First-principles data

DFT (r2SCAN) run on tetragonal FeZr2 finished: magnetic moment = 0.5 μ_B/atom